Simulation summary

We ran r²SCAN on ZrY₃O₆ (#148) and found that its calculated electronic band gap is 0.19 eV.
We ran r2SCAN+rVV10 on GaZr₆Sc₃Ge₇Te (#59) and found that its Wulff-shape surface energy Σγ_hkl A_hkl/ΣA_hkl is 0.58 J/m², its largest {hkl} Wulff area fraction is 71 %, its particle flatness (Wulff model) is 4.79, its equilibrium crystal shape (ECS) elongation is 1.06, its particle sphericity from the Wulff construction is 0.61 and its formation energy ΔEf for a 5 nm crystallite is -0.796 eV atom⁻¹.
We ran r²SCAN on Sr₂₃SiO₂₄ (#38) and found that its formation energy per atom is -2.90 eV atom⁻¹.
We ran r²SCAN on SnRu₄Ge₂Si(100) surface (#1) and found that its specific surface energy is 1.64 J/m².
We ran r²SCAN on Pt₆Co₅Si (#164) and found that its calculated electronic band gap is 0.00 eV.
We ran r2SCAN+rVV10 on Y₂RbAsTe₂ (#194) and found that its magnetic moment is 0.00 Bohr magnetons per atom.
We ran r2SCAN0 on Nb₆HfLi₂O₁₁ (#164) and found that its formation energy per atom is -2.72 eV atom⁻¹.
When TiNb3In10 (Amm2) is calculated with r²SCAN, the formation energy per atom is -0.17 eV atom⁻¹.
When TaScCN (#129) is calculated with r²SCAN, the magnetic moment is 0.00 Bohr magnetons per atom.
We ran r²SCAN on AcAlN2 (Pmmn) and found that its magnetic moment is 0.00 Bohr magnetons per atom.
We ran r²SCAN on Ni₁₄Tb₆B₄C (#38) (spin-restricted) and found that its mass per unit volume is 9.42 g/cm3 and its total density of states (TDOS) at EF is 0.434 per eV per atom.
When YBiB₂O₆ (#148) is calculated with r²SCAN, the formation energy per atom is -2.66 eV atom⁻¹.
We ran r²SCAN on LaMgCu (P-62m) and found that its mass per unit volume is 5.25 g/cm3, its decomposition energy (negative if stable) is 9 meV/atom, its cohesive energy Ec is 3.34 eV atom⁻¹ and its total density of states (TDOS) at EF is 0.90 per eV per atom.
When Hg2GeSiP4 (I-42m) is calculated with r2SCAN+rVV10, the formation energy per atom is 0.02 eV atom⁻¹.
We ran r2SCAN+rVV10 on As₂TeSe₂ (#12) and found that its magnetic moment is 0.00 Bohr magnetons per atom.
When ZrCrMnO₇ (#147) is calculated with r2SCAN+U+rVV10 (remark: the magnetic order is undecided), the magnetic moment is 0.30 Bohr magnetons per atom.
We ran the study of adsorption in BEEF-vdW (on RPBE's structures) on CoGeAs(100) surface (#14) and found that its Bayesian error estimate σ for the adsorption energy of hydrogen (BEEF-vdW) is 0.09 eV, its Bayesian error estimate σ for the adsorption energy of sulfur (BEEF-vdW) is 0.08 eV and its σ_BEEF-vdW(ΔE_ads(H) − ΔE_ads(S)) is 0.11 eV.
We ran r²SCAN on BaCa3Os6Si6 (P4mm) and found that its V/N is 19.7 Å^3/atom.
We ran r²SCAN on CoRe(10-10) surface (#187) and found that its specific surface energy is 2.89 J/m².
When Mg₂BaSi₂O₇ (#15) is calculated with r²SCAN, the magnetic moment is 0.00 Bohr magnetons per atom.
We ran r²SCAN on Sc5Ti2B8C2H2 (R-3m) and found that its formation energy per atom is -0.88 eV atom⁻¹.
We ran r²SCAN on Ga₂BeSiN₄(010) surface (#7) and found that its E_vac − E_VBM is 5.89 eV.
We ran r²SCAN on NaPt (R-3m) and found that its formation energy per atom is -0.23 eV atom⁻¹.
We ran r²SCAN on InCoY₂ (#123) and found that its formation energy per atom is -0.38 eV atom⁻¹.